Simulation summary

K2LiCrH6 (space group P-3m1)
functional: r2SCAN
mean Bader charge on potassium atoms: 0.83 e
mean Bader charge on lithium atoms: 0.87 e
mean Bader charge on chromium atoms: 1.20 e
mean Bader charge on hydrogen atoms: -0.62 e

Au2 Mo1 Pd2 (space group P-3m1)
functional: r2SCAN
R(450 nm): 58 %
R(550 nm): 60 %
R(633 nm): 63 %
R(650 nm): 64 %

TlAl(SO4)2 (space group P-3m1)
functional: r2SCAN
hole effective mass in the ab plane: 2.6 m_e
c-axis hole mass mh,c: 5.2 m_e

Hf4 N8 Sc3 (space group C2/m)
functional: r2SCAN
R(450 nm): 28 %
R(550 nm): 23 %
R(633 nm): 18 %
R(650 nm): 16 %

Au1 Hf2 Pd2 (space group Cmcm)
functional: r2SCAN
abs(CQ) for Pd: 67.7 MHz
highest nuclear quadrupole resonance frequency of palladium: 20.2 MHz

Ba1 Fe1 I4 (space group I4_122)
functional: r2SCAN+U+rVV10
net magnetization: 0.00 μB per atom

Ba2 Ga7 Pd1 (space group P-4m2)
functional: r2SCAN
occupation n_5p per Ba atom: 5.9
band center ε_5p − EF of occupied Ba states: -13.54 eV
occupation n_4d per Pd atom: 9.4
band center ε_4d − EF of occupied Pd states: -3.01 eV
occupation n_4s per Ga atom: 1.1
band center ε_4s − EF of occupied Ga states: -6.36 eV

Al2 Fe8 Si1 (space group C2/m)
functional: r2SCAN
elastic constant C44: 55.7 GPa
elastic constant C55: 43.3 GPa
elastic constant C66: 71.0 GPa
elastic constant C15: -43.1 GPa
elastic constant C25: 35.7 GPa
elastic constant C35: -11.1 GPa

Ac1 Cl5 Li1 Rb1 (space group C2/c)
functional: r2SCAN+rVV10
minimum lithium–chlorine bond distance d_min: 2.36 angstrom
minimum actinium–chlorine bond distance d_min: 2.87 angstrom
minimum rubidium–chlorine bond distance d_min: 3.20 angstrom

Mg3 Mo2 O11 Se1 (space group P-1)
functional: r2SCAN
B/G ratio: 2.06
compressional wave velocity: 6.42 km/s
transverse speed of sound: 3.49 km/s
average sound velocity: 3.89 km/s
Debye temperature θD: 505 K
κ_min: 1.4 W/(m·K)

H1 O4 Rb1 S1 (space group P2_1/c)
functional: r2SCAN
average electron effective mass: 0.52 m_e

Zr2Rh2BiSb (space group Pm)
functional: r2SCAN
E_form: -0.99 eV atom⁻¹